First-principles data

r2SCAN+rVV10//rev-vdW-DF2 predicts that the dissociation of adsorbed cyclo[C(CH<sub>2</sub>CH<sub>3</sub>)(SiCl)CHCHCHCH] into adsorbed EtCp and SiCl on the Si-terminated (111) surface of NiSi<sub>2</sub> (remark: the same calculation in rev-vdW-DF2 missed its lab check; no saddle, as the path falls straight to the products) has a barrier along the proposed path, relative to the adsorbed reactant of 0.47 eV.
TASK on r2SCAN geometries predicts that Si (Fd-3m) with Sb on 1.56% of the Si sites (7.7×10²⁰ cm⁻³) (periodic array of neutral dopants, at the undoped r2SCAN lattice, no spin-orbit coupling) (remark: not checked against measurements) has an E<sub>F</sub> − E<sub>CBM</sub> of the pure host at equal electron concentration with a homogeneous compensating background charge of 0.248 eV.
hybrid DFT (HSE06) predicts that S on Si's site in diamond cubic Si [Fd-3m] (net spin 0 μB at charge +2 and 1 μB at charge +1) (remark: such values missed their lab check) has a free-to-bound emission linewidth at 0 K (electron capture in charge state +2) of 0.08 eV and a PL FWHM (0 K, hole capture, initial charge +1) of 0.08 eV.
HSE06 ΔSCF on r2SCAN geometries gives an In atom (with a share of the trapped electrons; neighbours O at 2.12, 2.21, 2.24 and 2.42 Å; nearest metal In at 2.77 Å; 4.03 Å from the defect) at interstitial H (charge -1; as a hydroxyl; nearest metals Zn at 2.4 Å, Zn at 2.4 Å, Ga at 2.5 Å, In at 2.9 Å and Ga at 2.9 Å) in low-density non-crystalline InGaZnO<sub>4</sub> (mass density 5.53 g/cm³) (remark: not checked against measurements; a learned potential made the glass; metals trap two of the electrons, and in HSE06 such forms are almost never as stable as charge +1; includes a lasting rearrangement of the glass; without the cell's charged background, about 0.2 eV higher per unit of positive charge) a core-electron binding energy shift ΔCEBE of In 3d from the In mean in the defect-free film of -0.28 eV.
LAK on r2SCAN geometries predicts that an O atom (bonded to 3 Zn; 1.79 Å from the defect) at interstitial H (charge -1; as a hydroxyl; nearest metals Ga at 2.4 Å, Zn at 2.5 Å, Zn at 2.5 Å, Zn at 2.6 Å and Zn at 3.0 Å) in a-GaZnO (Ga:Zn = 1:5) (remark: such values missed their lab check; a learned potential made the glass; it may ionize in a larger cell; metals trap two of the electrons, and in HSE06 such forms are almost never as stable as charge +1; includes a lasting rearrangement of the glass) has a ¹⁷O quadrupolar coupling constant C_Q of 3.23 MHz.
rev-vdW-DF2 predicts that adsorbed CH<sub>3</sub>CH<sub>2</sub>C(O)CHCHC on Rh(211) has a d<sub>min</sub>(C–Rh), adsorbate C to surface Rh of 1.94 Å, a d<sub>min</sub>(O–Rh), adsorbate O to surface Rh of 2.13 Å, a max. C-C bond length (adsorbate) of 1.52 Å and an intramolecular C–O bond length of the adsorbed species of 1.36 Å.
RPBE gives diffusion of the Al vacancy along the metastable form of the coincidence interface of NiAl(110) with N-terminated wurtzite AlN(000-1) (8:11 surface unit cells, twist angle 12.4°, in-plane strain in AlN of 3.7% and -2.7%) (remark: the same calculation in r2SCAN missed its lab check; an idealized interface; the clean interface may be only metastable) a migration barrier along [001] of 2.47 eV, a migration barrier along [1-10] of 2.36 eV, an excess migration barrier over bulk for the easiest direction of 0.71 eV and a migration barrier in the easiest direction minus the bulk's, plus the segregation energy of -0.74 eV.
r2SCAN-D4//ωB97X-D3(BJ) predicts that gaseous Ru(CO)4(PH3) (name: tetracarbonyl(phosphine)ruthenium) (remark: not checked against measurements) has a vertical ionization energy of 8.00 eV and an AIE of 7.19 eV.
hybrid DFT (HSE06) gives Si at an interstitial site in gallium nitride (chemical potentials referenced to the elemental phases) (remark: a lower state may be missing; not checked against measurements) a defect formation energy with E<sub>F</sub> halfway between the VBM and CBM of 5.47 eV, a favoured charge state with the Fermi energy at the middle of the band gap of 2 e, a defect formation energy of the +4 charge state for E<sub>F</sub> at the valence band edge of -0.90 eV, a defect formation energy of the +2 charge state for E<sub>F</sub> at the valence band edge of 2.26 eV and a defect formation energy of the 0 charge state for E<sub>F</sub> at the valence band edge of 8.07 eV.
r2SCAN+rVV10 gives a free-standing (011) slab of polar orthorhombic (Pca21) Hf<sub>0.5</sub>Zr<sub>0.5</sub>O<sub>2</sub> with 8 cation layers (P ∥ c, alternating Hf/Zr planes, 3 H<sub>2</sub>O(ads) per face and 1 H⁺ moved (P+ face → P− face) per 37 Å²) (remark: not checked against measurements) a mean bond length in cation plane 1 from the P+ surface of 2.113 Å, a mean bond length in cation plane 2 from the P+ surface of 2.151 Å, a mean bond length in cation plane 3 from the P+ surface of 2.139 Å, a mean bond length in cation plane 4 from the P+ surface of 2.140 Å, a mean bond length in cation plane 5 from the P+ surface of 2.140 Å and a mean bond length in cation plane 6 from the P+ surface of 2.142 Å.
ωB97M-V/SMD//B3LYP-D4 with no outer waters gives the neutral complex [Cu(C<sub>6</sub>H<sub>4</sub>O<sub>2</sub>)(H<sub>2</sub>O)<sub>2</sub>] in water (distorted tetrahedral, doublet, ligand bound by 2 phenolic O; ligand, in any protonation state: catecholate) (remark: a ligand is largely a radical, so the oxidation state is only formal) a net atomic charge of copper from intrinsic atomic orbitals of 0.77 e, an intrinsic atomic orbital charge on the catecholate ligand of -0.88 e, an IAO charge per coordinated H2O (avg.) of 0.06 e, an intrinsic atomic orbital (IAO) charge of the most positive hydrogen of 0.430 e and a Cu atomic spin density of 0.03.
r2SCAN+rVV10 gives a metal–ferroelectric–metal stack (Pca2_1 HfO<sub>2</sub> (001) film, TaN (001) electrodes, short-circuited) (8 cation planes thick, rock-salt TaN strained to fit the film, abrupt single-domain model, polarization counted from cubic fluorite, at the interface that the polarization points toward) (remark: not checked against measurements; the electrode is strained by up to 6.4%; an electrode reconstructed; the film reconstructed here) an areal density of O(film)–Ta(electrode) contacts of 7.6 per nm², a closest O(film)···Ta(electrode) contact of 2.03 Å, a mean contact distance d(O_film–Ta_electrode) of 2.07 Å, an areal density of Hf(film)–N(electrode) contacts of 7.6 per nm², a closest Hf(film)···N(electrode) contact of 2.13 Å and a mean contact distance d(Hf_film–N_electrode) of 2.25 Å.
PBEsol ΔSCF on r2SCAN+rVV10 geometries gives a C atom (in C3NiO3; bonded to O and Ni, and to Ru of the surface; one of 2 alike) of the adsorbed product of the step Ni(CO)4 → Ni(CO)3* + CO* on bare Ru(0001) (coverage 0.99 per nm²) (remark: its lab check passed, but had no case like this; the product may have lower forms) a C 1s core-level binding energy (CLBE, Fermi-level reference, aligned to one measured peak) of 285.71 eV.
r2SCAN+rVV10 gives antipolar orthorhombic (Pbca) Hf0.5Zr0.5O2 with Gd on 3.12% of the cation sites, Ga on 3.12% of the cation sites and compensating vacancies on 1.56% of the O sites (stress-free, one quasi-random Hf15Zr15GdGaO63 cell) a CN_eff(Gd) of 6.9, an average bond length of Gd of 2.301 Å, a CN_eff(Hf) of 6.8, an average bond length of Hf of 2.137 Å, a CN_eff(Zr) of 6.6 and an average bond length of Zr of 2.139 Å.
r2SCAN+rVV10 predicts that a free-standing (001) slab of polar orthorhombic (Pca21) HfO<sub>2</sub> with 3 cation layers (c as the polar axis, uptake of 2 H<sub>2</sub>O per surface plus transfer of 1 H⁺ from the positive to the negative surface, cell area 26 Å²) (remark: the same calculation in HSE06 missed its lab check; sensitive to the arrangement of H; the k-mesh can miss a band edge) has an ionisation energy from the bulk band edge (polarisation's positive face) of 6.14 eV and an IP (bulk VBM, P⁻ surface) of 5.65 eV.
ωB97M-V//r2SCAN+rVV10 predicts that the reaction C6H15OSi* + H* → C6H16OSi at a full inhibitor layer of (tert-butyl)(dimethylamino)dimethylsilane (bound by SiMe2(tBu)(NMe2) + H* → SiC6H15* + C2H7N; 0.7 per nm²) on methylated amorphous SiO2 (a model of SiOCH), with 2.8 Si-CH3 and 1.4 OH per nm² (1.45 nm² cell) (remark: r2SCAN+rVV10 missed its lab check on layers' densities and losses; from a constrained structure, not a true saddle; one patch of a glass that a learned potential made; the products lie above the transition state; the saddle may be that of another motion; the slab may have a lower form) has an activation barrier of 5.70 eV.